DFT results

Q: What does LAK on r2SCAN geometries give for an O atom (bonded to 3 In and 1 Zn; 3.03 Å from the defect) at interstitial H (charge +1; as a hydroxyl; nearest metals In at 2.5 Å, In at 2.7 Å, In at 2.7 Å, Zn at 2.8 Å and Zn at 2.9 Å) in amorphous In-Zn oxide (In:Zn = 1:1) (remark: such values missed their lab check; a learned potential made the glass; includes a lasting rearrangement of the glass; the sign means little, as η is near 1)?
A: The nuclear quadrupole coupling constant C_Q of ¹⁷O is -1.58 MHz.

Task: estimate the CCSD(T)//ωB97X-D3(BJ) result for the gas-phase dissociative electron attachment e⁻ + BCl2(NMe3) → BCl(NMe3) + Cl⁻ (remark: not checked against measurements).
Answer: thermochemical threshold at 0 K 0.75 eV

Q: What does r2SCAN give for vacancy-mediated migration of cobalt in hexagonal TaSi2 [P6222, #180] (on Ta's site, paired with a vacancy of Ta) (remark: this method missed its lab check; an upper bound; a lower path may be missing)?
A: The extrinsic diffusion activation energy (fixed vacancy concentration) is 5.19 eV.

Q: What does r2SCAN give for an O atom (bonded to 1 In, 1 Ga and 1 Zn; 3.59 Å from the defect) at an O vacancy holding two H (charge +2; as one H on metal and a hydroxyl; the missing O was bonded to 3 In and 1 Ga; nearest metals In at 2.1 Å, In at 2.2 Å, Ga at 2.3 Å, In at 2.4 Å and Ga at 3.4 Å) in amorphous InGaZnO4 (remark: such values missed their lab check; a learned potential made the glass)?
A: The nuclear quadrupole coupling constant C_Q of ¹⁷O is 4.76 MHz and the EFG asymmetry parameter η is 0.38.

Q: What does r2SCAN give for the fcc Rh(111) / L10 TiAl(101) junction (listed from the bottom up, matched at 13:6 surface cells, strained by up to 1%, each crystal's close-packed rows turned from the last one's by 16°) (remark: an idealized interface)?
A: The bottom Rh net Bader charge per unit interface area is -9.9 e/nm² and the upper-TiAl net Bader charge per unit area is 9.9 e/nm².

Q: What does PBE0-D3(BJ)//ωB97X-D3(BJ) give for gaseous GeH2(AsH3) (name: (arsine)dihydridogermanium) (remark: not checked against measurements)?
A: The ionisation energy (vertical) is 8.23 eV, the AIE is 7.58 eV, the adiabatic EA (anion rearranges during geometry optimization) is 0.77 eV and the anion VDE (rearranged anion structure) is 1.94 eV.

Q: What does ωB97M-V/SMD//B3LYP-D4 with 12 explicit outer waters give for Ce(C2H3O2)(H2O)7²⁺ (aq) (tricapped trigonal prismatic, doublet, ligand bound by 2 carboxyl O; ligand, in any protonation state: acetate)?
A: The total IAO charge of the explicit outer hydration shell is 0.44 e.

Task: estimate the transition-state theory with Eckart tunneling on ωB97M-V//ωB97X-D3(BJ) result for the gas-phase reaction C6H5NH2 + Si(CH3)(OSiH3)3 → CH4 + Si(OSiH3)3(NHC6H5) (second reactant: a molecular model of a methyl; surface modeled: a low-k organosilicate) (remark: not checked against measurements).
Answer: log10 of the fraction of collisions leading to reaction at 100 °C (high-pressure limit) -34.7, log10 of the fraction of collisions leading to reaction at 200 °C (high-pressure limit) -29.2, log10 of the fraction of collisions leading to reaction at 300 °C (high-pressure limit) -25.4 and log10 of the fraction of collisions leading to reaction at 400 °C (high-pressure limit) -22.7

Q: What does ωB97X-D3(BJ) give for gaseous AlFCl⁻ (singlet, anion of: chlorofluoroaluminium)?
A: The Al partial atomic charge (Hirshfeld) is -0.14 e, the F partial atomic charge (Hirshfeld) is -0.40 e and the Cl partial atomic charge (Hirshfeld) is -0.45 e.

Task: estimate the r2SCAN+rVV10 result for the reaction Si-O + H2O → Si-OH + H-O of one molecule with one Si-O bond in CaMgSi2O6 with an amorphous structure (at one 1.91 Å bond picked for a low product, with the attacked Si bonded to 5 O, and the leaving O to 2 Si and 1 Mg at angles of 93° and 138° to the bond, at the transition state) (remark: a learned potential made the glass; other bonds change too; the highest of 2 saddles).
Answer: atoms-in-molecules (AIM) charge on the Si undergoing attack 3.23 e, QTAIM charge of the leaving O atom -1.55 e, partial charge (Bader) on the molecule's O -1.37 e and QTAIM charge of the transferred H atom 0.63 e

Task: estimate the r2SCAN+rVV10 result for a free-standing (10-10) film of 2 cation layers cut from wurtzite (P63mc) ZnO (bare) (remark: not checked against measurements; the film left that phase as it relaxed, and what it became depends on the search).
Answer: mean metal–ligand bond distance ⟨d⟩ in metal layer 1 numbered from the surface and averaged over the two faces 1.903 Å

Task: estimate the rev-vdW-DF2 result for Rh(acac)(cod) adsorbed on Rh(111) (acac: acetylacetonate, cod: 1,5-cyclooctadiene) (remark: this method missed its lab check).
Answer: adsorption energy ΔE_ads (exothermic negative) -2.69 eV and formation energy w.r.t. Rh(s) + CH4(g) + H2O(g) + H2(g) 10.86 eV

Task: estimate the transition-state theory with Eckart tunneling on PW6B95-D3(BJ)//ωB97X-D3(BJ) result for the vapor-phase conversion of MoF6 and SiH2Cl2 into MoClF5 and SiH2ClF by exchange of ligands (remark: not checked against measurements).
Answer: log10 k_HPL at 100 °C (k in cm³/molecule/s) -28.4, log10 k_HPL at 200 °C (k in cm³/molecule/s) -25.5, log10 k_HPL at 300 °C (k in cm³/molecule/s) -23.6 and log10 k_HPL at 400 °C (k in cm³/molecule/s) -22.3

Q: What does r2SCAN+rVV10 give for one N2 molecule in amorphous Si28B24N54C8H10 cell representing SiBCN with 8 at.% H (at one cell's bottleneck, in a ring of 3 Si, 4 B, 1 C and 6 N atoms, centred 1.4 Å from the nearest atom of the undisturbed glass, closest contact N to H 1.91 Å, at the transition state) (remark: the glass is a bond-switching model; for the intact gas, which may also react with the glass)?
A: The rigid-host harmonic ω_max of the guest is 2450 cm-1, the harmonic vibrational frequency of the guest's 2nd highest mode with the glass atoms frozen is 360 cm-1, the harmonic vibrational frequency of the guest's 3rd highest mode with the glass atoms frozen is 290 cm-1, the harmonic wavenumber ν̃ of the 4th highest guest mode in a rigid glass matrix is 240 cm-1 and the harmonic wavenumber ν̃ of the 5th highest guest mode in a rigid glass matrix is 210 cm-1.

Task: estimate the PBEsol + harmonic transition-state theory on rescaled r2SCAN geometries and vibrations result for one chlorine atom introduced into the amorphous Ti35Si22N43 structure (mean over cells, no tunneling) (remark: not checked against measurements; a most stable site has a host atom moved to another place, and a lower one may have been missed; mostly host atoms move at a saddle, so the prefactor is poor; the glass itself settled at a site, which makes this unsure; the chain of hops may not join up in DFT; for H in metallic glasses such barriers are mostly above the measured ones; a learned potential made the glass; may be off by several orders of magnitude).
Answer: log10 of the diffusion coefficient in m²/s at 25 °C -64.4, log10 of the diffusion coefficient in m²/s at 100 °C -52.8 and log10 of the diffusion coefficient in m²/s at 400 °C -32.4

Task: estimate the ωB97M-V//ωB97X-D3(BJ) result for gaseous Ir(PF3)3⁺ (cation of: tris(trifluorophosphine)iridium).
Answer: ground-state multiplicity 1

Q: What does harmonic transition-state theory on r2SCAN+rVV10//rev-vdW-DF2 give for the dissociation of Mo((CH3)3CN)2* into Mo((CH3)3CN)* and (CH3)3CN* on Mo(110) (remark: the same calculation in rev-vdW-DF2 missed its lab check on barriers; a ligand is bound by another atom than usual; the saddle is mainly another motion than the bond's breaking)?
A: The log₁₀ of the forward rate constant kf (s⁻¹) at 200 °C is 7.7, the log₁₀ of the forward rate constant kf (s⁻¹) at 300 °C is 8.7 and the log₁₀ of the forward rate constant kf (s⁻¹) at 400 °C is 9.4.

Task: estimate the scalar-relativistic CCSD(T) result for an isolated pair of neutral Ag and Hf atoms (lowest electronic state found, relative to the separate atoms) (remark: not checked against measurements; lacks spin-orbit coupling, which matters here).
Answer: interatomic potential energy U(r) at r = 1.1 Å 148.5 eV, interatomic potential energy U(r) at r = 1.2 Å 94.32 eV, interatomic potential energy U(r) at r = 1.3 Å 60.40 eV, interatomic potential energy U(r) at r = 1.4 Å 38.69 eV, interatomic potential energy U(r) at r = 1.5 Å 24.82 eV and interatomic potential energy U(r) at r = 1.6 Å 15.94 eV

Task: estimate the harmonic transition-state theory on r2SCAN+rVV10//rev-vdW-DF2 result for the reaction cyclo[CH2CH2CH2CHCHCH]* → chd* + H* on Si-terminated C54-TiSi2(111) (chd: 1,3-cyclohexadiene) (remark: the same calculation in rev-vdW-DF2 missed its lab check on barriers).
Answer: log₁₀ of the forward rate constant kf (s⁻¹) at 200 °C 3.8, log₁₀ of the forward rate constant kf (s⁻¹) at 300 °C 5.5, log₁₀ of the forward rate constant kf (s⁻¹) at 400 °C 6.7 and log10 of the reverse rate constant in s⁻¹ at 300 °C, per site at unit coverages 9.1

Q: What does LAK on r2SCAN geometries give for an O atom (bonded to 1 In and 3 Zn at 1.92 to 2.13 Å) (the higher in coupling of 2 such) in amorphous In-Zn oxide (In:Zn = 1:5) (defect-free, quenched sample 2) (remark: such values missed their lab check; a learned potential made the glass)?
A: The nuclear quadrupole coupling constant C_Q of ¹⁷O is 2.80 MHz.

Q: What does r2SCAN+rVV10 give for a vacuum-separated ZrO2 (100) slab containing 6 cation planes and constructed from the nonpolar orthorhombic structure (space group Pbcn) (indexed on a 5.0 × 5.6 × 5.2 Å cell, at -1.5% biaxial strain, bare) (remark: not checked against measurements; the Pbcn crystal isn't quite a minimum; the film left that phase as it relaxed, and what it became depends on the search)?
A: The mean metal–ligand bond distance ⟨d⟩ in metal layer 1 numbered from the surface and averaged over the two faces is 2.088 Å, the mean metal–ligand bond distance ⟨d⟩ in metal layer 2 numbered from the surface and averaged over the two faces is 2.141 Å and the mean metal–ligand bond distance ⟨d⟩ in metal layer 3 numbered from the surface and averaged over the two faces is 2.144 Å.

Task: estimate the transition-state theory on rev-vdW-DF2//r2SCAN+rVV10 result for (cyclopentadienyl)trimethoxohafnium adsorbed on wurtzite CoO(0001) with 5.7 bridging OH per nm² (a model of cobalt's native oxide) (1.40 nm² cell, gas at 10 Pa) (remark: not checked against measurements; includes a rearrangement of the surface; this method nearly closes the oxide's gap).
Answer: log10(equilibrium coverage) of the molecularly adsorbed species at 250 °C, as a fraction of sites and with reactions neglected -2.3

Q: What does r2SCAN on HSE06 geometries give for O_C in 3C-SiC [F-43m, #216] (3C polytype, charge +1, spin 1/2, about Td symmetry) (remark: the cell is far too small for this state)?
A: The net unpaired spin on all carbon atoms combined is 0.21 electrons, the net unpaired spin on all oxygen atoms combined is 0.02 electrons and the net unpaired spin on all silicon atoms combined is 0.77 electrons.

Q: What does r2SCAN give for an O vacancy in a stack of amorphous Al2O3 between Mo(110) electrodes (5.4 Å from the electrode's outer plane at interface 1, in the amorphous Al2O3, at a site bonded to 2 Al, 8.9×10¹³ per cm²) (remark: one site in one model; includes a wider rearrangement of the stack; not checked against measurements)?
A: The E_f at the electrode's EF (O2 molecule reference) is 4.82 eV, the oxygen scavenging energy of this site, with the O ending as an interstitial in the electrode interior (negative = favorable) is 4.06 eV and the segregation energy of this site's O to the nearer interface (negative = segregation favored) is 0.30 eV.

Q: What does r2SCAN give for the pair of substitutional Al on the Si site and off-centre substitutional O on the Ni site in orthorhombic NiSi [Pnma, #62] (MnP type structure, 96-site supercell, 1.85 Å apart, on lattice sites 2.31 Å apart, sharing no host neighbours, O beside 2 Si) (remark: not checked against measurements; may include binding to the vacancy beside O)?
A: The binding energy of the complex (positive if association is favoured) is 0.671 eV.

Q: What does LAK on r2SCAN geometries give for an O atom (bonded to 1 Ga and 3 Zn; 3.21 Å from the defect) at interstitial H (charge -1; as H on metal; nearest metals Zn at 1.5 Å, In at 2.0 Å, In at 3.3 Å, Zn at 3.6 Å and In at 3.7 Å) in amorphous oxide with a metal composition of In:Ga:Zn = 1:1:2 (remark: such values missed their lab check; a learned potential made the glass; usually not the lowest form at this charge; includes a lasting rearrangement of the glass; the sign means little, as η is near 1)?
A: The nuclear quadrupole coupling constant C_Q of ¹⁷O is 1.94 MHz.

Q: What does r2SCAN with semicore states give for an In atom (bonded to 6 O at 2.08 to 2.45 Å) in amorphous oxide with a metal composition of In:Ga:Zn = 5:1:6 (defect-free, quenched sample 3) (remark: such values missed their lab check, which had only other elements; a learned potential made the glass)?
A: The quadrupole coupling constant C_Q of ¹¹⁵In is 252 MHz.

Task: estimate the r2SCAN result for tetragonal (P42/nmc) ZrO2 with Y on 12.5% of the cation sites and compensating vacancies on 3.12% of the O sites, with the dopants filling adjacent cation planes in turn, normal to the polar phase's c axis (stress-free, Zr28Y4O62 cell) (remark: the same calculation in r2SCAN+rVV10 missed its lab check; the tetragonal cell is distorted, and is tetragonal only on average; the cell is held, and may deform if free).
Answer: average clamped static dielectric constant 34.1, lowest principal static κ at fixed strain 27.6, intermediate principal component of the static permittivity tensor (clamped) 35.0 and greatest principal value of the static relative permittivity tensor at zero strain change 39.5

Q: What does DD-PBE0 give for oxygen interstitial (O_i) in a-In-Ga-Zn-O with In:Ga:Zn = 3:1:1 (at a site where it rests at charge 0 as a peroxide ion, with O bonded to In at 2.26 Å, In at 2.29 Å, In at 2.31 Å, and O bonded to In at 2.27 Å, In at 2.28 Å, Fermi level at the conduction band minimum, against ½O2) (remark: a learned potential made the glass; not checked against measurements, and a related check on crystals missed; a single hole may be bound too weakly; one site in one model)?
A: The formation energy at charge -1 is 0.19 eV.

Task: estimate the r2SCAN-D4//ωB97X-D3(BJ) result for the loss of Cl⁻ from ZrCl(OH) on gas-phase electron attachment to leave neutral Zr(OH) (remark: not checked against measurements; a ground state's spin is unsure).
Answer: thermochemical threshold at 0 K 1.85 eV

Q: What does TASK give for the •Ge≡Ge3 defect near the HfO2/Ge(001) interface (0.6 Å into the Ge from interface 2, the lower (001) face of Ge against HfO2) (remark: one site in one model; one charge is only metastable; the same calculation in HSE06 failed its lab check on Si and SiC)?
A: The Et − Ev (+1/0), Ge is -0.54 eV and the Et − Ev (0/-1), Ge is -0.16 eV.

Task: estimate the r2SCAN ΔSCF result for an O atom (neighbours Ga at 1.90 Å (which has 3 O), Ga at 1.90 Å (5 O), Ga at 1.91 Å (4 O); H at 2.21 Å; 1.67 Å from the defect) at an O vacancy holding one H (charge -1; as H on metal; the missing O was bonded to 3 Ga; nearest metals Ga at 1.8 Å, Ga at 1.9 Å, Ga at 2.3 Å, Zn at 3.1 Å and Zn at 3.2 Å) in a-Ga-Zn-O (cation ratio Ga:Zn = 1:1) (remark: not checked against measurements; a learned potential made the glass; metals trap two of the electrons, and in HSE06 such forms are almost never as stable as charge +1; without the cell's charged background, about 0.2 eV higher per unit of positive charge).
Answer: O 1s BE shift vs. mean O BE of the defect-free film -0.17 eV